First-principles data

When Cu3Se2 [P4mm] is calculated with PET-OMAD-S (machine-learned potential), the lowest optical phonon frequency at Γ (imaginary shown as negative) is 70.21 cm-1.
When Bi1 Sb3 Se3 Te3 [R3m] is calculated with SevenNet-0+D3(BJ) (machine-learned potential), the lowest optical phonon frequency at Γ (imaginary shown as negative) is 15.34 cm-1.
When bismuth nickel oxide (BiNiO3) [R3c] is calculated with SevenNet-l3i5 (machine-learned potential) (remark: doubtful: it relaxed to a cell whose proportions differ from the given one's by over 8%), the lowest optical phonon frequency at Γ (imaginary shown as negative) is -437.7 cm-1.
When MnZn3 [Pm-3m] is calculated with DFT (PBEsol) (remark: not the ground state), the lowest optical phonon frequency at Γ (imaginary shown as negative) is 153.9 cm-1.